Calculations on the reaction Zr-O-H* + SiMe3(NMe2) → Zr-O-SiMe3* + HNMe2 (next cycle's ligand exchange; following O-H* + ZrCl4 → O-ZrCl3* + HCl and then O-ZrCl3* + H2O → O-ZrCl2(OH)* + HCl and then O-ZrCl2(OH)* + H2O → O-ZrCl(OH)2* + HCl and then O-ZrCl(OH)2* + H2O → O-Zr(OH)3* + HCl; the grafted Zr is bonded to one O and one OH of the surface) on α-cristobalite SiO2(101) with 4.9 single silanols per nm² (1.63 nm² cell) with r2SCAN+rVV10 (remark: not checked against measurements) yield an adsorption energy E_ads of the reactant (negative = exothermic) of -0.98 eV, an E(separated products) − E(separated reactants) of -0.99 eV, a reaction energy ΔE at the best site sampled, with reactants and products at infinite separation of -1.08 eV, an energy change on going from infinitely separated reactants to surface-bound products, before any desorb of -1.38 eV and an energy of desorption of the volatile reaction product of 0.39 eV.

Calculations on a surface Si atom (bonded to 3 Si, and to O of the adsorbate; 0.1 Å above the adsorbate-free surface's top heavy atom) beside reacted hexafluoroacetylacetone (enol) (turned into C5H3F6O2 (with H from the slab, on Si)) on Si(110) with a full monolayer of H, one bound to each top Si atom (surface coverage 0.80 nm⁻²) with r2SCAN ΔSCF on r2SCAN+rVV10 geometries (remark: its lab check passed, but had no case like this; other products may be lower) yield an EB(Si 2p3/2) (adsorbate-free surface E_vac = 0, calibrated to one experimental line) of 104.92 eV, a Si 2p3/2 BE shift from the substrate signal of 1.04 eV, a Si 2p3/2 CLS in the initial-state approximation, relative to the substrate peak of 0.67 eV and a Si 2p3/2 XPS shift due to final-state effects, measured from the substrate's own peak of 0.37 eV.

With HSE06 on r2SCAN geometries, we obtain for a Zn atom (bonded to 4 O; 3.40 Å from the defect) at an O vacancy (charge +2; the missing O was bonded to 4 Zn; nearest metals Zn at 2.1 Å, Zn at 2.4 Å, Zn at 2.6 Å, Zn at 3.0 Å and Ga at 3.2 Å) in amorphous gallium-zinc oxide (1:5 Ga:Zn) (remark: such values missed their lab check; a learned potential made the glass; includes a lasting rearrangement of the glass) a ⁶⁷Zn C_Q of 29.6 MHz.

Calculations on a Zn atom (bonded to 4 O; 2.69 Å from the defect) at an O vacancy holding one H (charge +1; as H on metal; the missing O was bonded to 2 In, 1 Ga and 1 Zn; nearest metals Ga at 1.8 Å, Zn at 2.3 Å, In at 2.6 Å, In at 2.9 Å and In at 3.1 Å) in amorphous 3:1:1 indium-gallium-zinc oxide with r²SCAN (remark: such values missed their lab check; a learned potential made the glass; the sign means little, as η is near 1) yield a ⁶⁷Zn C_Q of 18.8 MHz and an electric field gradient asymmetry parameter of 0.97.

Calculations on wurtzite AlN co-doped with Sr (25% of cation sites) and Ge (25% of cation sites) (fully relaxed Al₂₄Sr₁₂Ge₁₂N₄₈ supercell, one special quasi-random structure) with HSE yield a longitudinal sound velocity v33^D of 7.57 km/s.

Calculations on the surface reaction cyclo[C(CH₃)(SiI₂)CHCHCHCH]* → (MeCp)* + SiI₂* on the Sc/Si-terminated ScSi(010) slab, axes labelled so that c < a < b with optB88-vdW//rev-vdW-DF2 (remark: the same calculation in rev-vdW-DF2 missed its lab check; a pose with a barely broken bond is lower; the path may rise further; only an estimate, as no saddle converged; a reactant or product has no intact minimum; further bonds break past the saddle) yield an Ea from the adsorbed reactant of 0.32 eV.

With RPBE ΔSCF on r2SCAN+rVV10 geometries, we obtain for a surface Co atom (bonded to 9 Co, and to F of the adsorbate; 0.1 Å above the adsorbate-free surface's top heavy atom; one of 6 alike) beside intact adsorbed WF6 on clean (0001) surface of cobalt (surface coverage 1.19 nm⁻²) (remark: its lab check passed, but had no case like this; partly dissociated, with a bond stretched by over 18%; its calibration, in a metal, may not carry over; about the mean of a spin-split line) a binding energy of the Co 2p3/2 photoemission line (zero at the Fermi level, calibrated using one measured line) of 778.13 eV.

Calculations on the Ru_Al defect in ordered Ga₀.₇₅Al₀.₂₅P (P-43m) (chemically ordered alloy) with r²SCAN (remark: this charge state isn't settled) yield a Q_Bader(Ru), q = -1 of 0.16 e.